Computed values

Compound; System; Theory; Remark; Result
interstitial O near the interface of SiO2 on the polar faces of 4H-SiC; 0.3 Å into the 4H-SiC from interface 1, the Si face, (0001), of 4H-SiC against SiO2, bonded to 1 C + 1 Si at charge 0, bonded to 2 Si at charge -2; HISS; "one site in one model; a metastable level in HSE06; its rebonding leaves an atom further out short of a bond; the defect moves or rebonds away from this site; its depth differs with its charge; the same calculation in HSE06 missed its lab check"; transition level above valence band of 4H-SiC (-1/-2) 1.90 eV
interstitial O near the interface of Al2O3 on 4H-SiC(0001); 0.5 Å into the amorphous Al2O3 from interface 2, the C face, (000-1), of 4H-SiC against Al2O3, bonded to 3 Al at charge 0, bonded to 4 Al at charge -2; r²SCAN; "one site in one model; includes a wider rearrangement of the stack; the defect moves or rebonds away from this site; not converged with the cell's size; its depth differs with its charge; the same calculation in HSE06 missed its lab check"; transition level above valence band of 4H-SiC (0/-2) 0.70 eV